Simulation summary

InCdAs₂ (space group P2/m) / PET-OMat-S (machine-learned potential) / softest optical mode frequency at q = 0 (negative if unstable): 57.74 1/cm
MgCd₂S₃ (space group I4̄m2), +1.5% [001] uniaxial strain / vdW-DF-C09 / volume per atom: 24 A^3/atom